[rev-vdW-DF2] cyclo-CCCH2CH2CH(O)CCH2CH adsorbed on Ir(100): minimum adsorbate–surface O–Ir distance = 2.11 Å, minimum adsorbate–surface C–Ir distance = 2.04 Å, O–C bond length in the adsorbate = 1.46 Å, longest intra-adsorbate C-C bond length = 1.57 Å